First-principles data

Si(100)-(2×1) with coadsorbed OH and H (one pair per dimer, all OH along one edge of the dimer row), band of the Si-O stretch of OH bonded to Si (2 modes per cell) at the reacting site before the step O-H* + Hf(NEtMe)4 → O-Hf(NEtMe)3* + HNEtMe, simulation cell of 1.2 nm² by rev-vdW-DF2 -> intensity-weighted harmonic frequency ΣI_iω_i/ΣI_i 783 cm-1
α-cristobalite SiO2(101) surface with 4.9 single silanol groups per nm², band of the Hf-O stretch of OH bonded to Hf (the higher in wavenumber of 2 such; one mode per cell) at the reacting site after the step Hf-O-H* + SiCl4 → Hf-O-SiCl3* + HCl (earlier: HfCl4 binds at O-H and loses Cl as HCl, then H2O replaces the grafted group's Cl with OH, releasing HCl (three times)), simulation cell of 1.6 nm² by rev-vdW-DF2 (remark: such values missed their lab check in r2SCAN+rVV10; the product may have lower forms) -> ν̃_harm 620 cm-1